First-principles data

At the DFT (PBEsol) level, an In-on-Pb substitution (In_Pb) in rhombohedral PbSn (R-3m) (1 in 16) (remark: doubtful) shows a lattice parameter c of 16.68 Å.
At the DFT (PBEsol) level, an Au-on-Fe substitution (Au_Fe) (next to 4 Co, 4 Fe and 4 Ni) in tetragonal Fe5Co2PtNi2 (P4mm) (20% Au) (remark: doubtful) shows a lattice parameter c of 16.68 Å.
At the PBE+D3(BJ) level, Pb substituting for Bi in Bi2Te3 (R-3m) (25% Pb) (remark: doubtful) shows a lattice parameter c of 30.33 Å.
At the PBE+D3(BJ) level, trigonal MgI2O6 (P3) (remark: doubtful) shows a lattice parameter c of 4.656 Å and a ⟨dNN⟩ of 1.907 Å.